Computed values

Crystal  Symmetry  Method  Shear modulus [GPa]  Young's modulus [GPa]
Na4Mn11O24  C2/m  r2SCAN+U  35  89